Q: What does r2SCAN+rVV10//rev-vdW-DF2 give for the reaction CoCp2(g) + 5/7 (CH3)3CNH2(g) → Co(s) + 15/7 CpH(g) + 5/7 CH3C(CH2)NH2(g) (remark: this method missed its lab check, putting depositions too far uphill)?
A: The electronic reaction energy ΔE_r is 1.20 eV, the thermodynamic driving force as ΔG of reaction at 200 °C, each gas at 1 bar is 0.22 eV, the thermodynamic driving force as ΔG of reaction at 300 °C, each gas at 1 bar is 0.03 eV and the thermodynamic driving force as ΔG of reaction at 400 °C, each gas at 1 bar is -0.15 eV.

Q: What does r2SCAN+rVV10//rev-vdW-DF2 give for the reaction Ru(hfac)2(CO)2(g) + 12 O3(g) + 5 H2(g) → Ru(s) + 6 CO2(g) + 6 CO(g) + 12 O2(g) + 12 HF(g) (hfac: hexafluoroacetylacetonate) (remark: this method missed its lab check, putting depositions too far uphill)?
A: The electronic reaction energy ΔE_r is -44.12 eV, the thermodynamic driving force as ΔG of reaction at 200 °C, each gas at 1 bar is -57.45 eV, the thermodynamic driving force as ΔG of reaction at 300 °C, each gas at 1 bar is -60.26 eV and the thermodynamic driving force as ΔG of reaction at 400 °C, each gas at 1 bar is -63.03 eV.

Task: estimate the RPBE//rev-vdW-DF2 result for the reaction Ni(CH2CHCH2)Cp(g) + 3 CH3CH2OH(g) → Ni(s) + 8/3 CH3CHCH2(g) + 3 CH3CHO(g) (remark: this method missed its lab check, putting depositions too far uphill).
Answer: electronic reaction energy ΔE_r -0.21 eV, thermodynamic driving force as ΔG of reaction at 200 °C, each gas at 1 bar -2.07 eV, thermodynamic driving force as ΔG of reaction at 300 °C, each gas at 1 bar -2.40 eV and thermodynamic driving force as ΔG of reaction at 400 °C, each gas at 1 bar -2.73 eV

Q: What does optB88-vdW//rev-vdW-DF2 give for the reaction Pt(acac)2(g) + 5 H2(g) → Pt(s) + 4 CO(g) + 6 CH4(g) (acac: acetylacetonate) (remark: this method missed its lab check, putting depositions too far uphill)?
A: The electronic reaction energy ΔE_r is -1.38 eV, the thermodynamic driving force as ΔG of reaction at 200 °C, each gas at 1 bar is -4.49 eV, the thermodynamic driving force as ΔG of reaction at 300 °C, each gas at 1 bar is -5.19 eV and the thermodynamic driving force as ΔG of reaction at 400 °C, each gas at 1 bar is -5.86 eV.

Task: estimate the rev-vdW-DF2 result for the reaction CoCp2(g) + 3 Al(C2H5)3(g) → CoAl(s) + 2 AlCp(g) + 6 C2H4(g) + 3 C2H6(g) + 3/2 H2(g) (remark: this method missed its lab check, putting depositions too far uphill).
Answer: electronic reaction energy ΔE_r 2.91 eV, thermodynamic driving force as ΔG of reaction at 200 °C, each gas at 1 bar -2.78 eV, thermodynamic driving force as ΔG of reaction at 300 °C, each gas at 1 bar -3.84 eV and thermodynamic driving force as ΔG of reaction at 400 °C, each gas at 1 bar -4.87 eV

Task: estimate the r2SCAN+rVV10//rev-vdW-DF2 result for the reaction TiF4(g) + 3/2 Si2H6(g) → TiSi2(s) + SiF4(g) + 9/2 H2(g) (remark: this method missed its lab check, putting depositions too far uphill).
Answer: electronic reaction energy ΔE_r -1.81 eV, thermodynamic driving force as ΔG of reaction at 200 °C, each gas at 1 bar -3.15 eV, thermodynamic driving force as ΔG of reaction at 300 °C, each gas at 1 bar -3.39 eV and thermodynamic driving force as ΔG of reaction at 400 °C, each gas at 1 bar -3.65 eV

Task: estimate the optB88-vdW//rev-vdW-DF2 result for the net reaction W(CO)6(gas) + 18 H2(gas) → W(solid) + 6 CH4(gas) + 6 H2O(gas) (remark: this method missed its lab check, putting depositions too far uphill).
Answer: electronic reaction energy ΔE_r -10.83 eV, thermodynamic driving force as ΔG of reaction at 200 °C, each gas at 1 bar -4.24 eV, thermodynamic driving force as ΔG of reaction at 300 °C, each gas at 1 bar -3.49 eV and thermodynamic driving force as ΔG of reaction at 400 °C, each gas at 1 bar -2.68 eV

Q: What does optB88-vdW//rev-vdW-DF2 give for the reaction Cu(hfac)2(g) + Al(CH3CH(CH2)CH3)3(g) → CuAl(s) + 2 Hhfac(g) + 1/2 CH3CH(CH3)CH3(g) + 5/2 CH3C(CH2)CH3(g) (Hhfac: hexafluoroacetylacetone (enol), hfac: hexafluoroacetylacetonate) (remark: this method missed its lab check, putting depositions too far uphill)?
A: The electronic reaction energy ΔE_r is 0.24 eV, the thermodynamic driving force as ΔG of reaction at 200 °C, each gas at 1 bar is -2.31 eV, the thermodynamic driving force as ΔG of reaction at 300 °C, each gas at 1 bar is -2.81 eV and the thermodynamic driving force as ΔG of reaction at 400 °C, each gas at 1 bar is -3.29 eV.

Task: estimate the rev-vdW-DF2 result for the reaction Zr(CH3)2Cp2(g) + 2 SiHCl3(g) + 6 H2(g) → ZrSi2(s) + 6 C2H4(g) + 6 HCl(g) (remark: this method missed its lab check, putting depositions too far uphill).
Answer: electronic reaction energy ΔE_r 5.64 eV, thermodynamic driving force as ΔG of reaction at 200 °C, each gas at 1 bar 3.42 eV, thermodynamic driving force as ΔG of reaction at 300 °C, each gas at 1 bar 2.86 eV and thermodynamic driving force as ΔG of reaction at 400 °C, each gas at 1 bar 2.32 eV

Task: estimate the rev-vdW-DF2 result for the reaction Ni(EtCp)2(g) + 3 AlH3(N(CH3)3)(g) → NiAl3(s) + 2 EtCpH(g) + 3 N(CH3)3(g) + 7/2 H2(g) (EtCpH: 1-ethylcyclopentadiene) (remark: this method missed its lab check, putting depositions too far uphill).
Answer: electronic reaction energy ΔE_r -2.52 eV, thermodynamic driving force as ΔG of reaction at 200 °C, each gas at 1 bar -5.17 eV, thermodynamic driving force as ΔG of reaction at 300 °C, each gas at 1 bar -5.71 eV and thermodynamic driving force as ΔG of reaction at 400 °C, each gas at 1 bar -6.26 eV

Q: What does rev-vdW-DF2 give for the reaction Co(acac)2(g) + 2 SiHCl3(g) + 3 H2(g) → CoSi2(s) + 2 CH3CCC(CH3)O(g) + 6 HCl(g) + 2 H2O(g) (acac: acetylacetonate) (remark: this method missed its lab check, putting depositions too far uphill)?
A: The electronic reaction energy ΔE_r is 6.59 eV, the thermodynamic driving force as ΔG of reaction at 200 °C, each gas at 1 bar is 3.10 eV, the thermodynamic driving force as ΔG of reaction at 300 °C, each gas at 1 bar is 2.39 eV and the thermodynamic driving force as ΔG of reaction at 400 °C, each gas at 1 bar is 1.68 eV.

Q: What does rev-vdW-DF2 give for the reaction MoCp(CO)2(NO)(g) + 21/4 O2(g) → Mo(s) + 4 CO2(g) + 3 CO(g) + 1/2 N2(g) + 5/2 H2O(g) (remark: this method missed its lab check, putting depositions too far uphill)?
A: The electronic reaction energy ΔE_r is -20.21 eV, the thermodynamic driving force as ΔG of reaction at 200 °C, each gas at 1 bar is -22.75 eV, the thermodynamic driving force as ΔG of reaction at 300 °C, each gas at 1 bar is -23.27 eV and the thermodynamic driving force as ΔG of reaction at 400 °C, each gas at 1 bar is -23.79 eV.

Task: estimate the r2SCAN+rVV10//rev-vdW-DF2 result for the reaction 5 Ti(CH3CH(CH3)O)4(g) + 3 SiH3CH3(g) → Ti5Si3(s) + 20 CH3C(CH3)O(g) + 3/2 C2H4(g) + 16 H2(g) (remark: this method missed its lab check, putting depositions too far uphill).
Answer: electronic reaction energy ΔE_r 35.21 eV, thermodynamic driving force as ΔG of reaction at 200 °C, each gas at 1 bar 10.24 eV, thermodynamic driving force as ΔG of reaction at 300 °C, each gas at 1 bar 5.86 eV and thermodynamic driving force as ΔG of reaction at 400 °C, each gas at 1 bar 1.48 eV

Task: estimate the RPBE//rev-vdW-DF2 result for the reaction of 3 HfF4(g) with 6 N2H4(g) to give Hf3N4(s), 2 N2(g), 4 NH3(g) and 12 HF(g) (remark: this method missed its lab check, putting depositions too far uphill).
Answer: electronic reaction energy ΔE_r 4.58 eV, thermodynamic driving force as ΔG of reaction at 200 °C, each gas at 1 bar -1.51 eV, thermodynamic driving force as ΔG of reaction at 300 °C, each gas at 1 bar -2.61 eV and thermodynamic driving force as ΔG of reaction at 400 °C, each gas at 1 bar -3.72 eV

Q: What does r2SCAN+rVV10//rev-vdW-DF2 give for the reaction 40/13 ZrAl3(s) + Zr(N(CH3)2)4(g) → 17/13 Al4C3(s) + 4 AlN(s) + 53/13 ZrC(s) + 12 H2(g) (remark: this method missed its lab check, putting depositions too far uphill)?
A: The electronic reaction energy ΔE_r is -10.88 eV, the thermodynamic driving force as ΔG of reaction at 200 °C, each gas at 1 bar is -18.72 eV, the thermodynamic driving force as ΔG of reaction at 300 °C, each gas at 1 bar is -19.79 eV and the thermodynamic driving force as ΔG of reaction at 400 °C, each gas at 1 bar is -20.89 eV.

Q: What does r2SCAN+rVV10//rev-vdW-DF2 give for the reaction of 5 Mo(C6H6)2, 3 SiCl4 and 6 H2, all gaseous, to give solid Mo5Si3 plus 10 C6H6 and 12 HCl in the gas phase (remark: this method missed its lab check, putting depositions too far uphill)?
A: The electronic reaction energy ΔE_r is -1.14 eV, the thermodynamic driving force as ΔG of reaction at 200 °C, each gas at 1 bar is -7.34 eV, the thermodynamic driving force as ΔG of reaction at 300 °C, each gas at 1 bar is -8.64 eV and the thermodynamic driving force as ΔG of reaction at 400 °C, each gas at 1 bar is -9.93 eV.